First-principles data

compound  symmetry  functional  result
Ru₃P₂  P-3m1  r2SCAN meta-GGA  Fermi-level density of states 0.44 per eV per atom
K2Rh3S4  Fmmm  r2SCAN meta-GGA  a-axis hole effective mass 1.4 m_e; hole mass along the b-axis 1.4 m_e